Simulation summary

Crystal  Symmetry  System  Method  Remark  Formation energy [eV]
C15 NbCr2  Fd-3m  neutral Nb vacancy, 24-atom cell, Nb-rich  DFT (r2SCAN)  -  4.46
Si$_2$CGe  P3m1, #156  neutral H$_{\mathrm{i}}$ center, 32-atom supercell, elemental reference states  DFT (PBE)  doubtful: it includes the strain energy of another functional's geometry  0.64
lithium copper oxide (LiCuO)  C2/m, #12  neutral V$_{\mathrm{Cu}}$ center (5-fold site), 24-atom supercell, elemental reference states  SevenNet-l3i5 (machine-learned potential)  -  -0.10
HfSSe  -  neutral V$_{\mathrm{Hf}}$ center (next to 4 S and 2 Se) in a sheet, 36-atom supercell, elemental reference states  DFT (PBE)  -  8.18
niobium titanium silicide (NbTi$_3$Si$_4$)  Pmmm, #47  neutral V$_{\mathrm{Si}}$ center (site 2 of 2), 32-atom supercell, elemental reference states  DFT (PBEsol)  doubtful: it includes the strain energy of another functional's geometry  2.11
ordered In$_{0.75}$Ga$_{0.25}$P$_{0.25}$Sb$_{0.75}$  Pmm2, #25  neutral Ga$_{\mathrm{Sb}}$ center (site 2 of 3), 32-atom supercell, elemental reference states  DFT (PBEsol)  -  1.13
Mg$_3$CdH$_5$F$_3$  Amm2, #38  neutral V$_{\mathrm{H}}$ center (site 2 of 2), 24-atom supercell, elemental reference states  DFT-LDA  doubtful: it includes the strain energy of another functional's geometry  1.34
ordered Hf$_{0.5}$Zr$_{0.5}$O$_2$  P-4m2, #115  neutral V$_{\mathrm{O}}$ center (next to 2 Zr), 24-atom supercell, elemental reference states  SevenNet-0 (machine-learned potential)  -  6.19
SrGa2H2  P-3m1  neutral Sr vacancy, 40-atom cell, from the pure elements  DFT (PBEsol)  doubtful  3.67
Sr2AgAuP2  P-6m2  neutral Ag vacancy, 24-atom cell, from the pure elements  SevenNet-0 (machine-learned potential)  -  0.39
PdTeSe  P3m1  neutral Pd vacancy, 27-atom cell, from the pure elements  PET-OMat-S (machine-learned potential)  -  1.48
Cd5SSe4  Imm2  neutral Li interstitial, 30-atom cell, from the pure elements  DFT (r2SCAN)  -  -0.33